Computed values

| Crystal | Symmetry | Case | Method | Remark | Result |
|---|---|---|---|---|---|
| GaAs | - | Sb migration by the interstitial mechanism, zinc-blende, charge +1 | RPA+ on HSE06's orbitals | - | migration barrier in all three dimensions 0.90 eV |
| Ruddlesden–Popper O₇Sr₃Ti₂ | I4/mmm, no. 139 | Sr vacancy hopping, ion charge: 2, path: the easiest | r2SCAN on a learned potential's paths | - | diffusion energy barrier 1.77 eV |
| CSi | - | Si-vacancy-assisted migration of Si-site Ge, 4H, 2- charge state, unpaired electrons: 2 | RPA+ on r2SCAN's orbitals | r2SCAN's gap at that k-point is only 0.39 eV in one structure, and the RPA is unsure at small gaps; The program warned of lost_moment; this method missed its lab check | (0 0 1) in-plane migration barrier 3.04 eV |
| Ga₂O₃ | - | diffusion of interstitial Ni, β-phase, 1+ charge state, unpaired electrons: 1 | RPA+ on r2SCAN's orbitals | this method missed its lab check | migration energy E_m parallel to [0 1 0] 0.07 eV |
| GaP | - | Zn migration by the interstitial mechanism, zinc-blende, charge +2 | RPA+ on HSE06's orbitals | - | migration barrier in all three dimensions 0.63 eV |
| O₂Zr | P4₂/nmc, no. 137 | O-vacancy-assisted migration of O-site F, tetragonal, 1+ charge state | r²SCAN | At the highest saddle the closed shell isn't the lowest electronic state | energy barrier for migration within the (0 0 1) plane 1.78 eV; energy of the highest saddle point for an impurity jump 1.78 eV; upper limit on E_mig for 3D diffusion 2.17 eV |
| GeO₂ | P3₁21, no. 152 | diffusion of interstitial Pd, α-quartz, 2+ charge state | HSE06 | - | E_mig along [0 0 1] 0.86 eV |
| C₁₄H₁₄AgN₅O₃ | P2/c, no. 13 | Ag vacancy hopping, ion charge: 1, path: the easiest | r2SCAN+rVV10 on a learned potential's paths | - | diffusion energy barrier 1.65 eV |